crystal & space group & case & method & remark & result \\
\hline
alpha-quartz GeO2 & P3121 & Al on Ge's site next to F on O's site, in its lowest form at each charge & HSEsol & the supercell may bias an open shell's anisotropy; not checked against measurements & P$_{min}$ (q = +1, E$_F$ at VBM), lowest principal value of the elastic dipole tensor P$_{ij}$ (P > 0 for expansion) -0.7 eV; intermediate principal value of the elastic dipole tensor (positive = expansive) for charge state +1, Fermi level at the VBM 0.1 eV; elastic dipole tensor, max. principal value (q = +1, E$_F$ at VBM, > 0 for expansion) 1.6 eV \\
alpha-CaF$_2$ & - & Y$_{\mathrm{Ca}}$-V$_{\mathrm{Ca}}$ complex, most favourable atomic arrangement for each defect charge & HSEsol & the supercell may bias an open shell's anisotropy; not checked against measurements & lowest principal value of the force dipole tensor at defect charge q = 0 (positive when it dilates the crystal) -0.4 eV; middle principal value of the elastic dipole tensor P$_{ij}$ at q = 0 (positive = expands the crystal) 4.8 eV; largest principal value of the elastic dipole tensor in charge state 0 (positive for lattice expansion) 5.0 eV \\